Simulation summary

With ωB97M-V/SMD//B3LYP-D4, we obtain for the first intermediate in the aqueous cleavage of the Ge-N bond of Ge(OH)3-NHGe(OH)3 (a cluster model of the oxidised surface of a nitride of Ge) by F⁻ (3 further explicit waters, etchant at 1 mol/L, associative path; at this point: adduct) a bond order (Wiberg) of the Ge–N linkage to the departing fragment of 0.74, an IAO net charge q(Ge) of the central atom of 1.71 e, an IAO partial charge of the leaving nitrogen atom of -1.08 e and a Ge-F WBO (newly formed bond) of 0.44.
With ωB97M-V/SMD//B3LYP-D4, we obtain for the first transition state in the aqueous cleavage of the Ge-N bond of Ge(OH)3-NH2 (a cluster model of the oxidised surface of a nitride of Ge) by HF with H3O⁺ (3 further explicit waters, etchant at 1 mol/L, its parts already together, associative path; at this point: Ge-F forms and H transfer) a bond order (Wiberg) of the Ge–N linkage to the departing fragment of 0.56, an IAO net charge q(Ge) of the central atom of 1.76 e, an IAO partial charge of the leaving nitrogen atom of -0.75 e and a Wiberg index for the partially formed Ge-F bond of 0.11.
Calculations on the first transition state in the aqueous cleavage of the Ge-N bond of Ge(OH)3-NH2 (a cluster model of the oxidised surface of a nitride of Ge) by HF (3 further explicit waters, etchant at 1 mol/L, associative path; at this point: Ge-F forms) with ωB97M-V/SMD//B3LYP-D4 yield a bond order (Wiberg) of the Ge–N linkage to the departing fragment of 0.57, an IAO net charge q(Ge) of the central atom of 1.74 e, an IAO partial charge of the leaving nitrogen atom of -0.75 e and a Wiberg index for the partially formed Ge-F bond of 0.07.
Calculations on the intermediate in the aqueous cleavage of the Ge-N bond of Ge(OH)3-NHGe(OH)3 (a cluster model of the oxidised surface of a nitride of Ge) by HF with H3O⁺ (3 further explicit waters, etchant at 1 mol/L, its parts already together, associative path; at this point: adduct) with ωB97M-V/SMD//B3LYP-D4 yield a bond order (Wiberg) of the Ge–N linkage to the departing fragment of 0.46, an IAO net charge q(Ge) of the central atom of 1.76 e, an IAO partial charge of the leaving nitrogen atom of -0.88 e and a Ge-F WBO (newly formed bond) of 0.52.